Calculated properties

Ru/Si-terminated CsCl-type RuSi(110) slab with F in a subsurface interstitial position, least strongly bound atom of the F adlayer (9.6 nm⁻², 7 per cell), lowest-energy site at a depth of up to 2.15 Å, other adatoms remaining on the surface
functional: rev-vdW-DF2
remark: this method missed its lab check on pure metals; a host atom moved far off its site; metastable, as a structure with a displaced host atom lies over 1 eV lower; reference state: metastable, as a structure with another adatom moved lies lower
energy difference ΔE with respect to F at the surface adsorption site: 3.69 eV

interstitial F atom beneath the θ-CuAl2(001) surface with Al termination, F areal density 1.4 nm⁻², energetically preferred site between 2.15 and 5 Å deep
functional: r²SCAN+rVV10 on rescaled rev-vdW-DF2 geometries
remark: the same calculation in rev-vdW-DF2 missed its lab check on pure metals; reference state: not fully relaxed
energy difference ΔE with respect to F at the surface adsorption site: 1.34 eV